rhombohedral In1 Sb1 Se1 Te2 in R3m, No. 160, freestanding sheet, 1 layer
functional: r2SCAN+D3(BJ)
remark: doubtful
electron affinity: 4.22 eV

Mo2S3Se in P-6m2, I substituting for S (site 3 of 3), 1 in 18
functional: r2SCAN+D3(BJ)
lattice parameter a: 3.210 angstrom
length of lattice vector c: 25.43 angstrom
mean distance between the dopant and its 3 nearest neighbours: 2.810 angstrom
relative change in volume per atom: 2.240 %